Relaxed structures from a DFT study of Cu on In's site at the P core of the 30° Shockley partial in InP (F-43m)

They can include metastable forms and reference structures, such as a clean host or a free molecule. Learned potentials proposed many of the starting structures, and made any amorphous part.

The defect in the dipole's cell (CuIn287P288), relaxed in r2SCAN:
576
Lattice="22.3452 -20.4671 0.9988 21.172 20.4671 -0.9253 0 0 16.707" pbc="T T T"
P 13.008 9.779 -0.403
In 15.434 10.626 -0.276
In 29.918 10.692 -0.324
P 15.468 13.192 -0.253
P 17.895 6.386 -0.226
P 25.147 6.383 -0.189
In 20.313 7.228 -0.187
In 27.549 7.245 -0.243
P 20.291 9.784 -0.204
P 27.527 9.798 -0.247
In 22.707 10.635 -0.196
P 22.716 13.191 -0.157
In 17.895 14.04 -0.174
In 25.126 14.05 -0.183
In 25.212 3.829 -0.125
P 17.968 16.601 -0.084
P 25.179 16.6 -0.097
In 20.397 17.468 -0.059
In 15.842 0.432 0.037
In 22.935 0.416 0.029
P 13.516 -0.496 0.142
In 27.989 -2.986 0.245
In 13.505 -3.061 0.284
P 30.528 -7.236 0.395
P 32.976 -3.751 0.381
In 11.189 -6.436 0.528
In 32.948 -6.337 0.489
P 8.762 -7.239 0.646
P 11.174 -3.928 0.691
In 6.425 -3.006 0.811
In 35.418 -2.933 0.845
P 6.392 -0.438 0.875
In 4.067 0.466 0.996
P 42.944 -0.438 1.09
In 40.55 0.426 1.151
P 4.408 3.002 1.246
P 35.608 -0.394 1.261
In 6.869 3.808 1.315
P 6.923 6.373 1.424
In 35.924 3.9 1.517
P 9.943 -0.879 1.632
P 35.969 6.445 1.557
In 9.36 7.192 1.616
P 11.861 2.853 1.714
P 33.521 3.127 1.695
In 31.144 7.3 1.71
P 31.134 9.84 1.736
In 11.795 10.661 1.666
In 14.269 3.781 1.842
P 14.233 6.351 1.763
P 28.763 6.393 1.835
P 16.651 9.775 1.822
In 26.336 10.672 1.847
In 28.818 3.836 1.903
P 21.532 6.384 1.907
In 16.655 7.212 1.85
In 23.943 7.241 1.9
P 23.926 9.799 1.888
In 19.072 10.627 1.881
P 19.095 13.188 1.918
P 26.36 13.231 1.884
In 21.513 14.044 1.936
P 31.265 -0.456 2
P 19.184 2.976 1.955
P 26.425 2.97 1.965
In 21.595 3.827 1.974
P 21.573 16.603 2.026
In 23.992 17.464 1.999
P 24.173 -0.443 2.115
In 12.154 0.305 2.136
In 19.341 0.425 2.137
In 26.569 0.417 2.085
In 21.937 -16.62 2.245
P 16.944 -0.429 2.184
P 19.524 -17.483 2.291
P 22.005 -14.062 2.333
In 24.423 -13.213 2.34
In 21.992 -6.392 2.338
P 21.924 -3.837 2.263
In 17.088 -2.984 2.296
In 24.335 -2.995 2.273
In 33.507 0.662 2.33
In 17.202 -13.185 2.396
P 24.444 -10.653 2.371
P 17.201 -10.635 2.425
In 19.609 -9.79 2.374
In 26.866 -9.814 2.417
P 26.855 -7.253 2.386
P 19.582 -7.236 2.355
In 14.748 -6.396 2.448
P 14.703 -3.846 2.398
P 29.23 -3.844 2.362
In 31.647 -2.961 2.403
In 29.276 -6.405 2.463
Cu 9.965 -3.087 2.462
P 31.728 -10.695 2.562
In 12.376 -9.8 2.567
P 12.36 -7.263 2.617
P 34.165 -7.226 2.604
In 7.591 -6.303 2.738
In 36.6 -6.405 2.824
P 7.768 -3.754 2.813
In 7.897 0.358 2.788
P 36.66 -3.842 2.913
In 39.11 -3.011 3.012
P 2.966 -0.44 3.098
P 39.365 -0.46 3.229
In 0.582 0.433 3.153
In 36.98 0.381 3.331
P 8.142 2.889 3.377
P 37.097 2.963 3.564
In 10.585 3.704 3.738
P 10.585 6.294 3.724
In 34.774 7.281 3.664
In 32.376 3.995 3.813
P 32.346 6.518 3.8
In 12.999 7.2 3.831
P 13.007 9.777 3.772
In 29.928 10.676 3.834
P 17.884 6.368 3.95
In 27.556 7.247 3.924
P 27.529 9.8 3.924
In 15.432 10.629 3.9
P 15.459 13.196 3.924
P 15.515 2.954 3.966
P 30.036 2.969 3.974
In 17.939 3.808 4.024
In 25.216 3.826 4.046
P 25.154 6.382 3.985
In 20.303 7.221 3.987
P 20.29 9.78 3.969
In 22.705 10.638 3.975
P 22.725 13.197 4.012
In 17.886 14.038 4.008
In 25.138 14.063 3.975
In 30.119 0.392 4.128
P 22.816 2.971 4.069
P 17.948 16.598 4.107
P 25.206 16.621 4.061
In 20.374 17.461 4.124
P 27.735 -0.454 4.209
P 20.585 -0.437 4.21
In 15.63 0.403 4.228
In 22.977 0.419 4.199
P 23.128 -17.475 4.332
In 25.553 -16.615 4.339
In 20.712 -2.989 4.347
In 18.319 -16.623 4.39
P 25.628 -14.057 4.433
In 20.799 -13.207 4.427
P 23.207 -7.243 4.435
In 18.374 -6.393 4.448
P 18.313 -3.84 4.377
P 25.561 -3.849 4.381
In 13.366 -3.031 4.426
In 27.978 -2.999 4.424
P 13.201 -0.465 4.358
P 18.389 -14.063 4.47
In 28.057 -13.22 4.5
P 28.092 -10.654 4.517
P 20.812 -10.648 4.461
In 16.001 -9.792 4.525
In 23.227 -9.801 4.456
P 15.976 -7.245 4.518
In 25.626 -6.406 4.463
P 10.925 -3.753 4.478
P 32.99 -3.735 4.548
P 13.602 -10.649 4.621
In 30.52 -9.807 4.63
P 30.534 -7.23 4.569
In 11.113 -6.306 4.663
In 32.952 -6.323 4.662
P 8.741 -7.248 4.8
In 6.467 -3.011 4.87
In 35.458 -2.977 5.013
P 6.735 -0.44 4.984
In 4.303 0.422 5.126
In 33.592 0.655 5.138
P 42.88 -0.444 5.287
In 40.497 0.429 5.361
P 4.446 2.98 5.408
P 35.836 -0.471 5.465
In 6.893 3.795 5.454
P 6.935 6.365 5.582
In 35.956 3.907 5.669
P 35.979 6.451 5.739
In 9.366 7.192 5.782
In 11.796 10.663 5.839
P 11.837 2.875 5.92
P 33.57 3.103 5.868
P 14.229 6.352 5.943
In 31.14 7.304 5.907
P 31.128 9.843 5.916
In 14.265 3.783 6.029
In 28.814 3.838 6.039
P 28.759 6.394 6.008
In 16.655 7.21 6.025
P 16.652 9.774 5.995
In 26.311 10.63 6.019
P 19.183 2.971 6.125
P 26.422 2.97 6.141
In 21.593 3.82 6.145
P 21.524 6.375 6.08
In 23.934 7.224 6.07
P 23.904 9.778 6.061
In 19.074 10.624 6.055
P 19.101 13.185 6.089
P 26.302 13.18 6.06
In 21.518 14.045 6.106
P 31.478 -0.383 6.204
P 21.583 16.604 6.191
In 23.999 17.478 6.155
P 16.956 -0.441 6.273
P 24.162 -0.444 6.313
In 19.349 0.419 6.266
In 26.553 0.417 6.29
In 21.926 -16.615 6.425
P 21.923 -3.838 6.449
In 17.062 -2.995 6.436
P 19.512 -17.48 6.469
P 22.001 -14.057 6.51
In 24.417 -13.201 6.518
P 24.446 -10.642 6.547
P 19.582 -7.234 6.541
In 21.992 -6.393 6.52
P 14.665 -3.858 6.495
P 29.259 -3.821 6.534
In 24.335 -2.996 6.455
In 12.088 0.38 6.547
In 17.211 -13.182 6.571
P 17.204 -10.632 6.61
In 19.612 -9.788 6.555
In 26.87 -9.803 6.596
P 26.866 -7.24 6.562
In 14.746 -6.407 6.6
In 29.29 -6.387 6.637
In 31.678 -2.915 6.571
P 31.73 -10.695 6.735
In 12.371 -9.809 6.698
P 12.351 -7.268 6.689
P 34.163 -7.224 6.778
In 9.948 -3.142 6.799
In 7.534 -6.439 6.903
In 36.599 -6.412 7.013
P 7.53 -3.899 6.993
P 36.653 -3.849 7.117
In 39.095 -2.998 7.202
P 3.007 -0.425 7.184
In 7.688 0.428 7.212
In 0.615 0.434 7.273
P 39.314 -0.443 7.455
In 36.935 0.466 7.569
P 8.093 2.953 7.578
P 9.93 -0.666 7.713
P 37.103 3.016 7.753
In 34.763 7.298 7.836
In 10.561 3.731 7.937
P 10.576 6.315 7.905
P 13.008 9.784 7.947
In 32.366 3.91 7.953
P 32.358 6.459 7.972
In 12.996 7.207 8.009
In 29.908 10.652 8.015
P 15.551 2.971 8.14
P 30.006 3.005 8.146
P 17.893 6.385 8.126
In 27.544 7.228 8.101
P 20.286 9.782 8.148
P 27.513 9.78 8.101
In 15.437 10.624 8.077
P 15.472 13.189 8.101
In 30.201 0.463 8.242
P 22.806 2.966 8.246
In 17.961 3.832 8.197
In 25.209 3.822 8.221
P 25.14 6.375 8.162
In 20.311 7.226 8.163
In 22.7 10.63 8.153
P 22.704 13.186 8.193
In 17.899 14.038 8.18
In 25.113 14.039 8.157
P 25.137 16.593 8.242
P 17.972 16.598 8.273
In 20.401 17.466 8.297
P 20.53 -0.433 8.392
P 27.812 -0.436 8.369
In 15.848 0.434 8.382
In 22.933 0.412 8.379
P 23.14 -17.475 8.497
In 25.567 -16.618 8.495
P 18.275 -3.831 8.543
In 20.684 -2.986 8.517
P 13.515 -0.488 8.482
In 18.34 -16.611 8.576
P 25.633 -14.059 8.597
In 20.805 -13.201 8.608
P 20.82 -10.644 8.639
In 23.233 -9.797 8.635
P 23.217 -7.239 8.612
In 18.357 -6.386 8.624
In 25.635 -6.397 8.638
P 25.578 -3.838 8.556
In 13.534 -3.047 8.626
In 27.997 -2.987 8.592
P 18.395 -14.054 8.651
In 28.065 -13.232 8.664
P 28.093 -10.663 8.69
In 15.983 -9.786 8.701
P 15.951 -7.233 8.695
P 30.53 -7.234 8.746
P 32.971 -3.747 8.728
P 13.571 -10.619 8.798
In 30.52 -9.813 8.804
In 11.179 -6.56 8.833
In 32.949 -6.336 8.839
P 11.208 -4.048 8.803
P 8.738 -7.279 8.977
In 6.361 -3.01 9.088
In 35.416 -2.964 9.193
P 6.397 -0.445 9.217
In 4.066 0.464 9.343
P 42.963 -0.441 9.452
In 40.574 0.427 9.515
P 35.653 -0.416 9.617
P 4.409 3.001 9.597
In 6.866 3.823 9.655
P 6.923 6.383 9.773
In 35.958 3.92 9.865
P 35.97 6.462 9.914
P 9.975 -0.653 9.96
In 9.362 7.195 9.969
In 11.798 10.661 10.018
P 11.89 2.913 10.069
P 33.543 3.159 10.074
P 14.244 6.378 10.116
In 31.141 7.301 10.059
P 31.129 9.84 10.09
In 14.298 3.817 10.196
In 28.807 3.843 10.242
P 28.759 6.396 10.187
In 16.667 7.224 10.205
P 16.656 9.784 10.177
P 23.905 9.782 10.24
In 19.077 10.63 10.236
In 26.313 10.633 10.197
P 26.309 13.186 10.234
P 19.18 2.974 10.307
P 26.419 2.971 10.316
In 21.59 3.822 10.324
P 21.523 6.377 10.259
In 23.933 7.227 10.25
P 19.098 13.19 10.273
In 21.516 14.043 10.292
P 31.305 -0.449 10.408
In 26.569 0.419 10.432
P 21.576 16.602 10.384
In 23.992 17.466 10.359
P 16.941 -0.428 10.535
P 24.173 -0.442 10.466
In 12.239 0.396 10.486
In 19.338 0.424 10.487
In 33.544 0.68 10.511
P 19.535 -17.481 10.645
In 21.945 -16.617 10.599
P 21.921 -3.835 10.611
In 17.089 -2.983 10.644
In 24.334 -2.994 10.624
P 22.008 -14.059 10.686
In 17.208 -13.179 10.748
In 24.426 -13.211 10.693
P 24.447 -10.65 10.724
In 19.61 -9.787 10.727
P 19.581 -7.233 10.708
P 26.86 -7.247 10.74
In 21.992 -6.39 10.691
P 14.697 -3.846 10.748
P 29.239 -3.836 10.716
P 17.201 -10.63 10.778
In 26.87 -9.81 10.769
In 14.748 -6.4 10.797
In 29.282 -6.402 10.815
In 9.969 -3.116 10.816
In 31.664 -2.979 10.769
P 31.729 -10.692 10.915
In 12.373 -9.805 10.921
P 12.353 -7.26 10.965
P 34.167 -7.226 10.955
In 7.54 -6.432 11.077
P 7.562 -3.883 11.136
In 7.832 0.417 11.146
In 36.604 -6.413 11.178
P 36.665 -3.848 11.266
In 39.117 -3.017 11.368
P 2.977 -0.439 11.453
In 0.591 0.434 11.513
P 39.368 -0.462 11.585
In 37.002 0.411 11.675
P 8.138 2.921 11.728
P 37.113 2.979 11.917
In 34.772 7.296 12.022
In 10.595 3.714 12.101
P 10.586 6.302 12.08
P 13.008 9.782 12.127
In 32.341 4.014 12.166
P 32.342 6.532 12.156
In 13.001 7.205 12.188
In 29.926 10.673 12.193
P 15.523 2.966 12.322
P 30.013 2.99 12.329
P 17.887 6.373 12.306
P 25.149 6.383 12.337
In 20.306 7.223 12.343
In 27.55 7.25 12.278
P 20.29 9.781 12.325
P 27.525 9.801 12.278
In 15.434 10.631 12.257
In 22.705 10.636 12.333
P 15.461 13.198 12.282
In 25.137 14.056 12.341
P 22.811 2.971 12.421
In 17.947 3.814 12.381
In 25.208 3.829 12.397
P 22.724 13.195 12.37
In 17.89 14.038 12.364
P 25.206 16.616 12.42
In 22.969 0.42 12.546
In 30.092 0.425 12.49
P 17.955 16.598 12.464
In 20.383 17.46 12.484
P 27.727 -0.454 12.56
P 20.578 -0.437 12.561
In 15.649 0.418 12.587
P 23.132 -17.475 12.687
In 18.342 -16.615 12.745
In 25.556 -16.616 12.692
P 18.311 -3.837 12.728
P 25.562 -3.846 12.732
In 20.711 -2.989 12.697
P 13.213 -0.44 12.717
P 18.393 -14.057 12.824
P 25.629 -14.057 12.786
In 20.804 -13.203 12.781
P 20.814 -10.644 12.813
In 23.229 -9.799 12.809
P 23.208 -7.241 12.787
In 18.374 -6.39 12.8
In 25.627 -6.405 12.817
In 13.463 -2.994 12.821
In 27.981 -3 12.778
In 28.056 -13.216 12.853
P 28.091 -10.652 12.87
In 15.998 -9.79 12.879
P 15.973 -7.243 12.87
P 30.531 -7.232 12.925
P 32.986 -3.753 12.911
P 13.592 -10.631 12.989
In 30.52 -9.809 12.984
In 11.117 -6.344 13.033
In 32.954 -6.344 13.019
P 11.048 -3.762 13.052
P 8.735 -7.247 13.161
In 6.457 -3 13.28
P 6.741 -0.438 13.346
In 35.447 -2.999 13.357
In 4.3 0.422 13.489
P 42.88 -0.445 13.642
In 40.497 0.431 13.718
In 33.548 0.672 13.664
P 35.788 -0.464 13.765
P 4.445 2.98 13.763
In 6.887 3.807 13.814
P 6.934 6.373 13.936
In 35.968 3.914 14.021
P 35.975 6.455 14.092
In 9.367 7.193 14.14
P 33.56 3.135 14.209
In 11.797 10.66 14.197
P 11.838 2.874 14.279
P 14.23 6.354 14.299
In 31.134 7.324 14.266
P 31.126 9.862 14.279
In 14.266 3.785 14.386
In 28.794 3.856 14.404
P 21.527 6.378 14.436
P 28.754 6.409 14.364
In 16.655 7.212 14.381
In 23.937 7.228 14.427
P 16.653 9.776 14.351
P 23.908 9.782 14.418
In 19.076 10.626 14.412
In 26.316 10.635 14.379
P 19.104 13.186 14.446
P 26.311 13.185 14.422
P 19.187 2.975 14.483
P 26.41 2.975 14.492
In 21.596 3.823 14.502
In 21.523 14.046 14.466
In 24.019 17.476 14.53
P 16.962 -0.436 14.635
P 31.427 -0.406 14.553
In 19.354 0.424 14.623
In 26.53 0.422 14.637
P 21.596 16.604 14.552
P 24.145 -0.445 14.66
P 19.517 -17.479 14.827
In 21.931 -16.614 14.782
P 21.922 -3.838 14.801
In 17.09 -2.988 14.806
In 24.332 -2.996 14.807
P 22.002 -14.057 14.864
In 17.211 -13.18 14.926
In 24.418 -13.201 14.872
P 24.446 -10.642 14.9
In 19.611 -9.788 14.908
P 19.58 -7.234 14.893
P 26.865 -7.241 14.917
In 21.991 -6.393 14.873
P 14.703 -3.853 14.881
P 29.253 -3.822 14.892
In 31.679 -2.945 14.941
In 12.093 0.382 14.926
P 17.202 -10.631 14.962
In 26.87 -9.805 14.952
In 14.752 -6.402 14.956
In 29.288 -6.39 14.994
P 31.73 -10.695 15.09
In 12.366 -9.778 15.074
P 12.346 -7.23 15.084
P 34.164 -7.228 15.137
In 7.544 -6.433 15.282
In 9.959 -3.115 15.339
In 36.597 -6.405 15.366
P 7.544 -3.893 15.375
P 36.645 -3.838 15.47
P 3.006 -0.426 15.543
In 39.091 -2.998 15.553
In 0.613 0.433 15.628
In 7.683 0.433 15.588
P 39.276 -0.439 15.79
In 36.889 0.467 15.93
P 8.086 2.958 15.929
P 9.926 -0.631 16.108
P 37.091 3.015 16.107
In 34.761 7.297 16.196
In 10.555 3.722 16.299
In 32.347 3.917 16.328
P 10.575 6.308 16.261
P 32.353 6.464 16.317
In 12.993 7.202 16.366
P 15.55 2.969 16.496
P 29.989 3.005 16.492
In 30.157 0.463 16.605
P 22.81 2.97 16.603
In 17.96 3.832 16.554
P 20.533 -0.431 16.748
P 27.775 -0.439 16.708
P 23.14 -17.477 16.853
In 18.331 -16.613 16.93
In 25.567 -16.618 16.853
P 18.291 -3.831 16.909
P 25.572 -3.841 16.909
In 20.695 -2.985 16.876
P 18.391 -14.056 17.004
P 25.632 -14.06 16.952
In 20.802 -13.203 16.961
In 28.065 -13.235 17.024
P 28.092 -10.665 17.046
P 20.817 -10.646 16.991
In 23.231 -9.799 16.988
P 23.214 -7.241 16.965
In 18.358 -6.387 16.979
In 25.631 -6.4 16.993
In 15.985 -9.785 17.057
P 15.954 -7.233 17.05
P 13.574 -10.62 17.154
In 30.518 -9.814 17.16
